1. Ir1 Ta1 Zn2 (F-43m), Al substitutional on Zn (next to 4 Ir and 4 Zn), on 1 of 16 sublattice sites: PBEsol (remark: doubtful: the moment doesn't fit the electron count, so bands are partly filled on this k-mesh) net spin moment of the cell 0.587 μB, largest spin moment on one atom 0.048 μB
2. Au1 Br6 K1 (P-1), Sr substitutional on K, on 1 of 4 sublattice sites: r²SCAN+SOC (remark: doubtful: it includes the strain energy of another functional's geometry) substitution energy -1.9 eV
3. S1 Se1 W1 (Pnma), 2D sheet, N = 2 layers: rev-vdW-DF2 ionization energy 5.2 eV
4. D019 Fe3Sn (P63/mmc): optB88-vdW density of states within about 0.4 eV of the Fermi level 0.746 states/eV per atom, spin polarisation near the Fermi level -21.37 %, largest spin moment on one atom 2.307 μB; vs expt.: ordered moment 2.27 μB (D0_19, for Fe, 77 K)
5. thortveitite-type Sc2Ge2O7(110) surface (C2/m), film 10.3 angstroms in thickness: HSE06 electron affinity 2.5 eV
6. O6 Sb1 Y3 (R-3): PBEsol (remark: doubtful) hole mass (harmonic mean over directions) 2.100 m_e
7. Mo3 S5 Se1 Ta1 Te2 (Cm): PET-OMAD-S (machine-learned potential) (remark: doubtful: it includes the strain energy of another functional's geometry) energy of mixing from TaMo3Se6Te2 and TaMo3S6Te2 in the Cm structure -7.308 meV/atom
8. ScIn6GaN8 (C2/m), neutral Sc-on-In antisite (site 3 of 3), 32-atom cell, from the pure elements: r²SCAN+D3(BJ)-ATM (remark: doubtful: it includes the strain energy of another functional's geometry) formation energy -4.3 eV
9. Au1 Ga1 Ti1 Zn1 (Pmmm), neutral Zn-on-Ga antisite defect, 32-atom cell, chemical potentials of the pure elements: PET-OMAD-S (machine-learned potential) formation energy 0.5 eV
10. Al1 As2 B3 P2 (P3m1), Se substitutional on P (site 1 of 2), on 1 of 8 sublattice sites: r2SCAN lattice constant a 3.438 Å, lattice constant c 11.63 Å, mean distance from the doped site to its 4 nearest neighbours 2.209 Å, change in volume per atom 1.781 %
11. La3 Ni1 Si3(010) surface (Imm2), film 10.8 angstroms in thickness: PBEsol density of states within about 0.2 eV of the Fermi level 0.972 states/eV per atom
12. Ga1 In1 S1 Te1 (R3m), 2D sheet, N = 2 layers: rVV10 (remark: doubtful) electron affinity 5.5 eV